DFT results

As$_{2}$InK$_{2}$Li in Cmce (at 300 kelvin) was studied in r2SCAN+rVV10, where its third-order force as a percentage of the second-order force for classical thermal displacements equals 24, its percent of heat-carrying phonon scattering due to four-phonon processes equals 6 and its off-diagonal contribution to lattice thermal conductivity in percent equals 7.
CoSnS in P21/c (at 300 K) was studied in DFT-r2SCAN, where its third-order force as a percentage of the second-order force for classical thermal displacements equals 15, its percent of heat-carrying phonon scattering due to four-phonon processes equals 2 and its off-diagonal contribution to lattice thermal conductivity in percent equals 1.
NTm in Fm$\bar{3}$m (at 300 kelvin) was studied in DFT-r2SCAN, where its third-order force as a percentage of the second-order force for classical thermal displacements equals 11, its percent of heat-carrying phonon scattering due to four-phonon processes equals 13 and its off-diagonal contribution to lattice thermal conductivity in percent equals 0.00.
sternbergite (AgFe$_{2}$S$_{3}$) in Cmce (at 300 kelvin) was studied in DFT-r2SCAN, where its third-order force as a percentage of the second-order force for classical thermal displacements equals 23, its percent of heat-carrying phonon scattering due to four-phonon processes equals 22 and its off-diagonal contribution to lattice thermal conductivity in percent equals 12.
Within r2SCAN+rVV10, K4HgP2 in R-3m (at 300 K) is found to have a third-order force as a percentage of the second-order force for classical thermal displacements of 26, a percent of heat-carrying phonon scattering due to four-phonon processes of 10 and an off-diagonal contribution to lattice thermal conductivity in percent of 7.
F$_{2}$O$_{6}$P$_{2}$Pt in P$\bar{3}$ (at 600 kelvin) was studied in r2SCAN+rVV10, where its third-order force as a percentage of the second-order force for classical thermal displacements equals 18, its percent of heat-carrying phonon scattering due to four-phonon processes equals 27 and its off-diagonal contribution to lattice thermal conductivity in percent equals 11.
Within r2SCAN+U, CaFe$_{3}$O$_{13}$P$_{3}$ in P2$_{1}$/m (at 300 kelvin) is found to have a third-order force as a percentage of the second-order force for classical thermal displacements of 14, a percent of heat-carrying phonon scattering due to four-phonon processes of 20 and an off-diagonal contribution to lattice thermal conductivity in percent of 21.
Within DFT-r2SCAN, AgMnSe$_{4}$Zn$_{2}$ in I$\bar{4}$2m (at 300 kelvin) is found to have a third-order force as a percentage of the second-order force for classical thermal displacements of 26, a percent of heat-carrying phonon scattering due to four-phonon processes of 22 and an off-diagonal contribution to lattice thermal conductivity in percent of 3.
CuMg(SeO3)2 in #12 (T = 600 K) was studied in DFT-r2SCAN, where its third-order force as a percentage of the second-order force for classical thermal displacements equals 23, its percent of heat-carrying phonon scattering due to four-phonon processes equals 13 and its off-diagonal contribution to lattice thermal conductivity in percent equals 11.
Zn2GeTe4 in I-42m (at 600 K) was studied in r2SCAN+rVV10, where its third-order force as a percentage of the second-order force for classical thermal displacements equals 28, its percent of heat-carrying phonon scattering due to four-phonon processes equals 17 and its off-diagonal contribution to lattice thermal conductivity in percent equals 4.
Mg2BN2Cl in #61 (T = 600 K) was studied in DFT-r2SCAN, where its third-order force as a percentage of the second-order force for classical thermal displacements equals 21, its percent of heat-carrying phonon scattering due to four-phonon processes equals 28 and its off-diagonal contribution to lattice thermal conductivity in percent equals 45.
KNaO$_{5}$PrTa in P4/nmm (at 300 kelvin) was studied in DFT-r2SCAN, where its third-order force as a percentage of the second-order force for classical thermal displacements equals 16, its percent of heat-carrying phonon scattering due to four-phonon processes equals 12 and its off-diagonal contribution to lattice thermal conductivity in percent equals 12.
Ca3BiP in Pnma (at 300 K) was studied in r2SCAN+rVV10, where its third-order force as a percentage of the second-order force for classical thermal displacements equals 19, its percent of heat-carrying phonon scattering due to four-phonon processes equals 10 and its off-diagonal contribution to lattice thermal conductivity in percent equals 17.
CaTaF7 in P21/m (at 300 K) was studied in DFT-r2SCAN, where its third-order force as a percentage of the second-order force for classical thermal displacements equals 15, its percent of heat-carrying phonon scattering due to four-phonon processes equals 15 and its off-diagonal contribution to lattice thermal conductivity in percent equals 35.
Within r2SCAN+U, LaMo$_{2}$O$_{8}$Sr in I$\bar{4}$ (at 300 kelvin) is found to have a third-order force as a percentage of the second-order force for classical thermal displacements of 16, a percent of heat-carrying phonon scattering due to four-phonon processes of 4 and an off-diagonal contribution to lattice thermal conductivity in percent of 10.
CdK$_{4}$P$_{2}$ in R$\bar{3}$m (at 300 kelvin) was studied in r2SCAN+rVV10, where its third-order force as a percentage of the second-order force for classical thermal displacements equals 26, its percent of heat-carrying phonon scattering due to four-phonon processes equals 9 and its off-diagonal contribution to lattice thermal conductivity in percent equals 9.
GeRu$_{2}$Zr in Fm$\bar{3}$m (at 600 kelvin) was studied in DFT-r2SCAN, where its third-order force as a percentage of the second-order force for classical thermal displacements equals 15, its percent of heat-carrying phonon scattering due to four-phonon processes equals 22 and its off-diagonal contribution to lattice thermal conductivity in percent equals 2.
Within DFT-r2SCAN, MgPtO3 in R3c (at 300 K) is found to have a third-order force as a percentage of the second-order force for classical thermal displacements of 13, a percent of heat-carrying phonon scattering due to four-phonon processes of 3 and an off-diagonal contribution to lattice thermal conductivity in percent of 1.
Cr$_{4}$O$_{9}$V$_{2}$ in P$\bar{3}$c1 (at 300 kelvin) was studied in r2SCAN+U, where its third-order force as a percentage of the second-order force for classical thermal displacements equals 15, its percent of heat-carrying phonon scattering due to four-phonon processes equals 2 and its off-diagonal contribution to lattice thermal conductivity in percent equals 3.
Within DFT-r2SCAN, oP10-B$_{4}$Cr (at 600 kelvin) is found to have a third-order force as a percentage of the second-order force for classical thermal displacements of 18, a percent of heat-carrying phonon scattering due to four-phonon processes of 6 and an off-diagonal contribution to lattice thermal conductivity in percent of 1.
Within DFT-r2SCAN, AuCr$_{4}$GaS$_{8}$ in F$\bar{4}$3m (at 600 kelvin) is found to have a third-order force as a percentage of the second-order force for classical thermal displacements of 24, a percent of heat-carrying phonon scattering due to four-phonon processes of 18 and an off-diagonal contribution to lattice thermal conductivity in percent of 11.
defect chalcopyrite Al$_{2}$CdS$_{4}$ in I$\bar{4}$ (at 300 kelvin) was studied in DFT-r2SCAN, where its third-order force as a percentage of the second-order force for classical thermal displacements equals 18, its percent of heat-carrying phonon scattering due to four-phonon processes equals 8 and its off-diagonal contribution to lattice thermal conductivity in percent equals 1.
Within DFT-r2SCAN, rhombohedral DyFO (at 600 kelvin) is found to have a third-order force as a percentage of the second-order force for classical thermal displacements of 21, a percent of heat-carrying phonon scattering due to four-phonon processes of 10 and an off-diagonal contribution to lattice thermal conductivity in percent of 13.
Within DFT-r2SCAN, Ba$_{6}$N$_{6}$ORe$_{2}$ in R$\bar{3}$ (at 300 kelvin) is found to have a third-order force as a percentage of the second-order force for classical thermal displacements of 24, a percent of heat-carrying phonon scattering due to four-phonon processes of 9 and an off-diagonal contribution to lattice thermal conductivity in percent of 11.
Within r2SCAN+U, LaO$_{8}$P$_{2}$V in C2 (at 600 kelvin) is found to have a third-order force as a percentage of the second-order force for classical thermal displacements of 19, a percent of heat-carrying phonon scattering due to four-phonon processes of 17 and an off-diagonal contribution to lattice thermal conductivity in percent of 31.
Within r2SCAN+rVV10, As$_{2}$BaCa$_{2}$ in P$\bar{3}$m1 (at 300 kelvin) is found to have a third-order force as a percentage of the second-order force for classical thermal displacements of 19, a percent of heat-carrying phonon scattering due to four-phonon processes of 8 and an off-diagonal contribution to lattice thermal conductivity in percent of 2.
CsAgUTe3 in Cmcm (at 300 K) was studied in r2SCAN+rVV10, where its third-order force as a percentage of the second-order force for classical thermal displacements equals 24, its percent of heat-carrying phonon scattering due to four-phonon processes equals 8 and its off-diagonal contribution to lattice thermal conductivity in percent equals 7.
Within r2SCAN+U, Cr$_{2}$MnO$_{6}$Zn in R3 (at 300 kelvin) is found to have a third-order force as a percentage of the second-order force for classical thermal displacements of 13, a percent of heat-carrying phonon scattering due to four-phonon processes of 7 and an off-diagonal contribution to lattice thermal conductivity in percent of 1.
Within r2SCAN+U, F$_{6}$FeRh in R$\bar{3}$ (at 300 kelvin) is found to have a third-order force as a percentage of the second-order force for classical thermal displacements of 18, a percent of heat-carrying phonon scattering due to four-phonon processes of 7 and an off-diagonal contribution to lattice thermal conductivity in percent of 3.
Within r2SCAN+rVV10, Cd$_{2}$HgSSe$_{2}$ in Cmc2$_{1}$ (at 300 kelvin) is found to have a third-order force as a percentage of the second-order force for classical thermal displacements of 25, a percent of heat-carrying phonon scattering due to four-phonon processes of 36 and an off-diagonal contribution to lattice thermal conductivity in percent of 11.
GaIn$_{3}$N$_{4}$ in Cm (at 300 kelvin) was studied in DFT-r2SCAN, where its third-order force as a percentage of the second-order force for classical thermal displacements equals 17, its percent of heat-carrying phonon scattering due to four-phonon processes equals 6 and its off-diagonal contribution to lattice thermal conductivity in percent equals 0.00.
In$_{3}$Ir in Pnma (at 600 kelvin) was studied in DFT-r2SCAN, where its third-order force as a percentage of the second-order force for classical thermal displacements equals 28, its percent of heat-carrying phonon scattering due to four-phonon processes equals 13 and its off-diagonal contribution to lattice thermal conductivity in percent equals 22.